- Sr2CaAg3(10-10) surface [P-3m1], 4.6 Å thick layer: HSE (remark: doubtful: it includes the strain energy of another functional's geometry) surface energy 0.5 J/m²
- Ir2NiO6 [P42/mnm], (001) surface, 9.2 Å film: SevenNet-l3i5 (machine-learned potential) surface energy 1.5 J/m²
- Ba3Ti2SnO9 [Cmm2], neutral oxygen-site vacancy (next to 2 Ti), 30 atoms per supercell: HSE theoretical widest gap near the Fermi level 2.562 eV, theoretical gap between filled and empty levels 0.173 eV, net spin moment of the cell 2 μB, largest spin moment on one atom 0.386 μB
- Pt7In [Fm-3m], substitutional tin on the indium site, substitution level 1/4: HSE12 density of states within about 0.4 eV of the Fermi level 0.721 states/eV per atom
- Ag5Sn, (010) film, about 9 Å thick ({110} on the underlying cubic axes), with Cu for the outermost Ag: HSE density of states within about 0.2 eV of the Fermi level 0.183 states/eV per atom
- Ti2Rh3 [I4/mmm]: r²SCAN density of states within about 0.2 eV of the Fermi level 0.680 states/eV per atom
- La2InGe(010) surface [Amm2], 4.6 Å thick layer: r²SCAN surface energy 1.0 J/m²
- LuPtAl [Pnma], (001) surface, 11.5 Å film: HSE theoretical band gap 0.0 eV
- SrZnGa [P63/mmc]: GGA-PBEsol (remark: doubtful: it relaxed to a cell whose proportions differ from the given one's by over 8%) volume 24 Å³ per atom
- ZrTiO4 [I4_1md], neutral zirconium-site vacancy, 36 atoms per supercell, pure elements as reference: GGA-PBEsol formation energy 16.5 eV
- La2Pd5Pt3Al6 [Pm]: r²SCAN volume 18 Å³ per atom
- SrPtAl2(11-20) surface [R-3m], 10.8 Å thick layer: MACE-MPA-0 (machine-learned potential) surface energy 1.0 J/m²